Simulation summary

rhombohedral ordered PbS0.5Se0.5 (#166)
functional: PET-OMAD-S (machine-learned potential)
formation energy: -0.54 eV/atom